{"compound": "crystalline BiBr3", "system": "molecular solid, P21/c, 4 f.u. per primitive cell", "method": "rev-vdW-DF2", "remark": "the crystal's bond lengths may be wrong, to judge by measurements", "d_avg(Bi–Br) [Å]": 2.852, "shortest Br···Br contact between neighboring molecules [Å]": 3.48, "intermolecular d_min(Bi···Br) [Å]": 2.97}